Calculated properties

trigonal TaSi<sub>2</sub>C<sub>3</sub>(11-20) slab (space group No. 156), 7.9-Å-thick slab by LDA => average DOS within approximately ±0.2 eV of the Fermi level 0.199 states/eV per atom
bcc Fe(111) slab (space group No. 229), 14.6-Å-thick slab by PBEsol => average DOS within approximately ±0.2 eV of the Fermi level 1.073 states/eV per atom, degree of spin polarisation around E<sub>F</sub> 24.69 %, largest local magnetic moment (spin contribution) 2.737 Bohr magnetons
NiAs-type VP by rVV10 => average DOS within approximately ±0.2 eV of the Fermi level 0.618 states/eV per atom, average Fermi velocity 2.440 10⁵ m/s
orthorhombic FePtNi<sub>2</sub>(110) slab (space group No. 74), 6.3-Å-thick slab by PBEsol => average DOS within approximately ±0.2 eV of the Fermi level 0.973 states/eV per atom, degree of spin polarisation around E<sub>F</sub> -56.75 %, largest local magnetic moment (spin contribution) 3.029 Bohr magnetons
Cu3Au-type Cu<sub>3</sub>Pt(111) slab, 6.4-Å-thick slab by WC (remark: doubtful) => average DOS within approximately ±0.2 eV of the Fermi level 0.360 states/eV per atom
Ga<sub>3</sub>Sn, film with its surfaces parallel to the (010) planes, approximately 8 Å thick, indexed in the unit cell of the ordered structure by PBE (remark: doubtful) => average DOS within approximately ±0.2 eV of the Fermi level 0.245 states/eV per atom
GeSb2Te4 (space group R-3m) by PBEsol (remark: doubtful) => average DOS within approximately ±0.2 eV of the Fermi level 0.324 states/eV per atom
monoclinic Si<sub>2</sub>GeC (space group No. 8) by PBEsol => average DOS within approximately ±0.2 eV of the Fermi level 0.141 states/eV per atom